ωB97M-V/SMD//B3LYP-D4 predicts that the Si–Si bond-breaking reaction between water and Si(OH)₃-Si(GeH₃)₃ (a cluster representing SiGe) under aqueous conditions (model with 3 extra explicit waters, reacting directly in pure water without forming an adduct) (remark: this method missed its lab check) has a Gibbs energy change ΔG for forming the prereaction complex from the separated reactants at 25 °C of 4.3 kJ mol⁻¹, a ΔG‡ relative to separated reactants at 25 °C (TS1: Si–O forming, Si–Si breaking, H transfer) of 83.4 kJ mol⁻¹, a Gibbs free energy of the intermediate (bond cleaved, new group on the central atom) relative to the separated reactants at 25 °C of 47.0 kJ mol⁻¹, a G(TS2) − G(separated reactants) for H transfer at 25 °C of 48.4 kJ mol⁻¹ and a Gibbs free energy change from the separated reactants to the product complex at 25 °C of -83.5 kJ mol⁻¹.

ωB97M-V/SMD//B3LYP-D4 predicts that the aqueous cleavage of the B-O bond of BF2-OSi(OH)3 (a cluster model of borosilicate glass) by water (helped by NH3) (3 further explicit waters, etchant at 1 mol/L, associative path) (remark: this method missed its lab check) has a Gibbs energy change ΔG for forming the prereaction complex from the separated reactants at 25 °C of 8.5 kJ mol⁻¹, a free energy of intermediate 1 (adduct) at 25 °C with respect to the separated reactants of -76.3 kJ mol⁻¹, a G(TS2) − G(separated reactants) for H transfer at 25 °C of -9.9 kJ mol⁻¹, a Gibbs free energy change from the separated reactants to the second intermediate, an adduct, at 25 °C of -11.6 kJ mol⁻¹ and a Gibbs free energy change from the separated reactants to the product complex at 25 °C of -69.2 kJ mol⁻¹.

ωB97M-V/SMD//B3LYP-D4 gives HF/HCl attack on the Si–O bond of Si(NH₂)₃–OSiH₃ (SiON cluster model) in water (with 3 extra water molecules treated explicitly, 1 mol L⁻¹ preassembled etchant, via an associative pathway) (remark: this method missed its lab check) a Gibbs energy change ΔG for forming the prereaction complex from the separated reactants at 25 °C of -39.8 kJ mol⁻¹, a free energy of the Si–F bond-forming transition state TS1 relative to the isolated reactants at 25 °C of -19.1 kJ mol⁻¹, a free energy of intermediate 1 (adduct) at 25 °C with respect to the separated reactants of -107.8 kJ mol⁻¹, a Gibbs free energy of TS2 (Si–O bond formation) relative to the separated reactants at 25 °C of -79.2 kJ mol⁻¹, a Gibbs free energy change from the separated reactants to the second intermediate, an adduct, at 25 °C of -89.9 kJ mol⁻¹ and a Gibbs free energy change for forming the third intermediate (adduct) from the isolated reactants at 25 °C of -80.2 kJ mol⁻¹.

ωB97M-V/C-PCM//B3LYP-D4 predicts that NH₃-assisted water attack on B(OH)F–OSi(OH)₃ with B–O bond rupture in the aqueous phase (molecular model of borosilicate glass) (explicit solvation by 3 further H2O, 1 mol dm⁻³ etchant, by an associative mechanism) (remark: this method missed its lab check) has a Gibbs energy change ΔG for forming the prereaction complex from the separated reactants at 25 °C of 22.6 kJ mol⁻¹, a free energy of the B–O bond-forming transition state TS1 relative to the isolated reactants at 25 °C of 29.1 kJ mol⁻¹, a free energy of intermediate 1 (adduct) at 25 °C with respect to the separated reactants of 11.3 kJ mol⁻¹, a Gibbs free energy change from the separated reactants to the second intermediate, an adduct, at 25 °C of -27.4 kJ mol⁻¹, a Gibbs energy ΔG of the B–O bond-breaking transition state TS3 at 25 °C referenced to infinitely separated reactants of 30.6 kJ mol⁻¹ and a Gibbs free energy change from the separated reactants to the product complex at 25 °C of 7.0 kJ mol⁻¹.

PBE0-D3(BJ)/SMD//B3LYP-D4 gives the aqueous cleavage of the Si-H bond of Si(CH3)3-H (a cluster model of hydrogen-rich SiC or SiCO) by water (3 further explicit waters, in pure water, direct path with no adduct) (remark: this method missed its lab check) a Gibbs energy change ΔG for forming the prereaction complex from the separated reactants at 25 °C of 19.4 kJ mol⁻¹, a Gibbs energy at 25 °C of transition state 1 (Si–O formation with Si–H scission) with respect to the infinitely separated reactants of 157.1 kJ mol⁻¹, a Gibbs free energy of the intermediate (bond cleaved, new group on the central atom) relative to the separated reactants at 25 °C of 145.6 kJ mol⁻¹, a G(TS2) − G(separated reactants) for H transfer at 25 °C of 160.5 kJ mol⁻¹ and a Gibbs free energy change from the separated reactants to the product complex at 25 °C of -53.7 kJ mol⁻¹.

r2SCAN-D4/SMD//B3LYP-D4 gives the aqueous cleavage of the Si-O bond of Si(OH)2F-OH by HF2⁻ with NH4⁺ (with 3 extra water molecules treated explicitly, 1 mol L⁻¹ preassembled etchant, via an associative pathway) (remark: this method missed its lab check) a Gibbs energy change ΔG for forming the prereaction complex from the separated reactants at 25 °C of -5.6 kJ mol⁻¹, a Gibbs free energy of the first transition state (Si-F bond formation and H transfer) relative to the separated reactants at 25 °C of 24.7 kJ mol⁻¹, a free energy of intermediate 1 (adduct) at 25 °C with respect to the separated reactants of 2.8 kJ mol⁻¹, a Gibbs free energy change from the separated reactants to the second intermediate, an adduct, at 25 °C of 12.3 kJ mol⁻¹, a Gibbs energy ΔG of the Si–O bond-breaking transition state TS3 at 25 °C referenced to infinitely separated reactants of 22.5 kJ mol⁻¹ and a Gibbs free energy change from the separated reactants to the product complex at 25 °C of -14.4 kJ mol⁻¹.

ωB97M-V/SMD//B3LYP-D4 predicts that the aqueous cleavage of the Si-N bond of Si(NH2)2(OH)-NHSiH3 (a cluster model of silicon nitride) by F⁻ (1 further explicit water, etchant at 1 mol/L, associative path) (remark: this method missed its lab check; with so few waters the separated reactants lie too high, so the etchant seems too reactive) has a Gibbs energy change ΔG for forming the prereaction complex from the separated reactants at 25 °C of -1.5 kJ mol⁻¹, a free energy of the Si–F bond-forming transition state TS1 relative to the isolated reactants at 25 °C of 22.2 kJ mol⁻¹, a free energy of intermediate 1 (adduct) at 25 °C with respect to the separated reactants of 6.4 kJ mol⁻¹, a G(TS2) − G(separated reactants) for H transfer at 25 °C of 45.9 kJ mol⁻¹, a Gibbs free energy change from the separated reactants to the second intermediate, an adduct, at 25 °C of 45.5 kJ mol⁻¹ and a Gibbs free energy change from the separated reactants to the product complex at 25 °C of -7.9 kJ mol⁻¹.

r2SCAN-D4/SMD//B3LYP-D4 gives the aqueous cleavage of the Ge-Si bond of GeH2(SiH3)-SiH3 (a cluster model of SiGe) by HF2⁻ (1 further explicit water, etchant at 1 mol/L, direct path with no adduct) (remark: this method missed its lab check; with so few waters the separated reactants lie too high, so the etchant seems too reactive) a Gibbs energy change ΔG for forming the prereaction complex from the separated reactants at 25 °C of 30.4 kJ mol⁻¹, a Gibbs energy of the transition state relative to the separated reactants (Si-F forms, Ge-F forms, Ge-Si breaks and H transfer, 25 °C) of 152.8 kJ/mol and a Gibbs free energy change from the separated reactants to the product complex at 25 °C of 29.7 kJ mol⁻¹.